D022 Al3Ti(112) with one adsorbed O atom per cell, 110 Å² surface cell by DFT-r2SCAN => d(Al–O), mean over bonds between added atoms and substrate 1.85 angstrom, d(Ti–O), mean over bonds between added atoms and substrate 1.93 angstrom
Al-terminated CsCl-type RuAl(100) with 16.1 O atoms per nm², deposited at random and annealed, mean of 2 samples, 142 Å² surface cell by DFT-r2SCAN => d(Al–O), mean over bonds between added atoms and substrate 1.81 angstrom, d(Ru–O), mean over bonds between added atoms and substrate 2.21 angstrom
O/NiAl(110), CsCl-type substrate, O coverage of 4.3 atoms/nm² after random deposition and anneal, mean of 2 samples, 93 Å² surface cell by DFT-r2SCAN => d(Al–O), mean over bonds between added atoms and substrate 1.81 angstrom, d(Ni–O), mean over bonds between added atoms and substrate 1.98 angstrom
L12 Al3Zr(111) under a thin melt-quenched SiO2 layer, layer of 39 atoms per nm², mean of 2 samples, 116 Å² surface cell by DFT-r2SCAN (remark: a learned potential made the layer) => d(Al–O), mean over bonds between added atoms and substrate 1.81 angstrom, d(Al–Si), mean over bonds between added atoms and substrate 2.64 angstrom, d(Zr–O), mean over bonds between added atoms and substrate 2.22 angstrom
O/IrAl(110), CsCl-type substrate, O coverage of 4.0 atoms/nm² after random deposition and anneal, mean of 2 samples, 101 Å² surface cell by DFT-r2SCAN => d(Al–O), mean over bonds between added atoms and substrate 1.80 angstrom, d(Ir–O), mean over bonds between added atoms and substrate 2.20 angstrom
L12 Al3Zr(111) with 16.4 O atoms per nm², deposited at random and annealed, mean of 2 samples, 116 Å² surface cell by DFT-r2SCAN => d(Al–O), mean over bonds between added atoms and substrate 1.80 angstrom, d(Zr–O), mean over bonds between added atoms and substrate 2.13 angstrom
fluorite AuAl2(110) under a thin melt-quenched SiO2 layer, layer of 39 atoms per nm², mean of 2 samples, 153 Å² surface cell by DFT-r2SCAN (remark: a learned potential made the layer; the bare face reconstructs in this cell) => d(Al–O), mean over bonds between added atoms and substrate 1.87 angstrom, d(Al–Si), mean over bonds between added atoms and substrate 2.67 angstrom, d(Au–Si), mean over bonds between added atoms and substrate 2.46 angstrom
face-centred cubic aluminum (100) surface carrying one oxygen adatom per surface cell, 128 Å² surface cell by DFT-r2SCAN => d(Al–O), mean over bonds between added atoms and substrate 1.86 angstrom
Al-terminated θ-CuAl2(110) surface with one O adatom per supercell, cut with its top layer 1.35 Å above the next (Al) layer, termination variant 1, 163 Å² surface cell by DFT-r2SCAN => d(Al–O), mean over bonds between added atoms and substrate 1.85 angstrom
Pmmn Cu3Al(100) with one adsorbed O atom per cell, 92 Å² surface cell, with the a axis shorter than b by DFT-r2SCAN => d(Al–O), mean over bonds between added atoms and substrate 1.74 angstrom, d(Cu–O), mean over bonds between added atoms and substrate 1.94 angstrom
Al-terminated L12 Al3Sc(100) under a thin melt-quenched SiO2 layer, layer of 38 atoms per nm², mean of 2 samples, 134 Å² surface cell by DFT-r2SCAN (remark: a learned potential made the layer) => d(Al–O), mean over bonds between added atoms and substrate 1.88 angstrom
Al-terminated C2/m CuAl(001) with 15.8 O atoms per nm², deposited at random and annealed, mean of 2 samples, cut with its top layer 0.22 Å above the next (Al) layer, termination variant 1, 146 Å² surface cell, cell with β = 125° by DFT-r2SCAN (remark: the bare face reconstructs in this cell) => d(Al–O), mean over bonds between added atoms and substrate 1.81 angstrom, d(Cu–O), mean over bonds between added atoms and substrate 2.23 angstrom
D022 Al3Hf(112) with 7.8 O atoms per nm², deposited at random and annealed, mean of 2 samples, 116 Å² surface cell by DFT-r2SCAN => d(Al–O), mean over bonds between added atoms and substrate 1.82 angstrom, d(Hf–O), mean over bonds between added atoms and substrate 2.10 angstrom